Within r²SCAN+rVV10, Cs2PbCe2Se6 (C2/m) is found to have an EFG V_zz (Ce) of 4.10 ×10²¹ V/m² and an asymmetry parameter of the electric field gradient at Ce of 0.09.

Within r2SCAN meta-GGA, strontium nitride bromide (Sr2NBr) (R-3m) is found to have an EFG V_zz (Sr) of 3.06 ×10²¹ V/m², an asymmetry parameter of the electric field gradient at Sr of 0.00, a Sr quadrupolar coupling constant C_Q (absolute value) of 22.5 MHz, a Sr NQR frequency ν_NQR (highest line) of 3.76 MHz, an EFG V_zz (N) of 1.05 ×10²¹ V/m² and an asymmetry parameter of the electric field gradient at N of 0.00.

Sr2Ta5O9 (P4/mmm) was studied in r2SCAN meta-GGA, where its EFG V_zz (Sr) equals -0.20 ×10²¹ V/m², its asymmetry parameter of the electric field gradient at Sr equals 0.00, its Sr quadrupolar coupling constant C_Q (absolute value) equals 1.46 MHz and its Sr NQR frequency ν_NQR (highest line) equals 0.243 MHz.

C16H11CdIN2O (P-1) was studied in r²SCAN+rVV10, where its EFG V_zz (Cd) equals -3.95 ×10²¹ V/m², its asymmetry parameter of the electric field gradient at Cd equals 0.82, its EFG V_zz (O) equals 13.0 ×10²¹ V/m², its asymmetry parameter of the electric field gradient at O equals 0.40, its O quadrupolar coupling constant C_Q (absolute value) equals 8.07 MHz and its O NQR frequency ν_NQR (highest line) equals 2.35 MHz.

Ba3Cu2Sb4 (C2/m) was studied in r²SCAN+rVV10, where its EFG V_zz (Cu) equals -4.89 ×10²¹ V/m², its asymmetry parameter of the electric field gradient at Cu equals 0.71, its Cu quadrupolar coupling constant C_Q (absolute value) equals 26.0 MHz and its Cu NQR frequency ν_NQR (highest line) equals 14.0 MHz.

Rb3Mg2SnCl9 (P-3m1) was studied in r²SCAN+rVV10, where its EFG V_zz (Mg) equals 0.063 ×10²¹ V/m², its asymmetry parameter of the electric field gradient at Mg equals 0.00, its Mg quadrupolar coupling constant C_Q (absolute value) equals 0.302 MHz, its Mg NQR frequency ν_NQR (highest line) equals 0.091 MHz, its EFG V_zz (Sn) equals -0.90 ×10²¹ V/m² and its asymmetry parameter of the electric field gradient at Sn equals 0.00.

Hf3Zr3AlBi2 (P-62m) was studied in r2SCAN meta-GGA, where its EFG V_zz (Bi) equals 3.08 ×10²¹ V/m², its asymmetry parameter of the electric field gradient at Bi equals 0.00, its Bi quadrupolar coupling constant C_Q (absolute value) equals 31.5 MHz and its Bi NQR frequency ν_NQR (highest line) equals 5.25 MHz.

Within r2SCAN meta-GGA, Rb2Zn(N3)4 (Pca2_1) is found to have an EFG V_zz (Zn) of 4.83 ×10²¹ V/m², an asymmetry parameter of the electric field gradient at Zn of 0.92, a Zn quadrupolar coupling constant C_Q (absolute value) of 14.3 MHz and a Zn NQR frequency ν_NQR (highest line) of 3.82 MHz.

Within r²SCAN+rVV10, CsMgAuS2 (Cmme) is found to have an EFG V_zz (Cs) of 2.95 ×10²¹ V/m², an asymmetry parameter of the electric field gradient at Cs of 0.43, a Cs quadrupolar coupling constant C_Q (absolute value) of 0.245 MHz, a Cs NQR frequency ν_NQR (highest line) of 0.052 MHz, an EFG V_zz (Mg) of 1.37 ×10²¹ V/m² and an asymmetry parameter of the electric field gradient at Mg of 0.22.

Within r2SCAN meta-GGA, Gd2TeO6 (P212121) is found to have an EFG V_zz (Te) of -3.81 ×10²¹ V/m² and an asymmetry parameter of the electric field gradient at Te of 0.59.

Within r²SCAN+rVV10, YbZn2Sb2 (P-3m1) is found to have an EFG V_zz (Zn) of 0.35 ×10²¹ V/m², an asymmetry parameter of the electric field gradient at Zn of 0.00, a Zn quadrupolar coupling constant C_Q (absolute value) of 1.04 MHz, a Zn NQR frequency ν_NQR (highest line) of 0.311 MHz, an EFG V_zz (Sb) of -4.32 ×10²¹ V/m² and an asymmetry parameter of the electric field gradient at Sb of 0.00.

LaRhZn4 (F-43m) was studied in r2SCAN meta-GGA, where its EFG V_zz (La) equals 0.00 ×10²¹ V/m², its EFG V_zz (Rh) equals 0.00 ×10²¹ V/m², its EFG V_zz (Zn) equals -1.33 ×10²¹ V/m², its asymmetry parameter of the electric field gradient at Zn equals 0.00, its Zn quadrupolar coupling constant C_Q (absolute value) equals 3.93 MHz and its Zn NQR frequency ν_NQR (highest line) equals 1.18 MHz.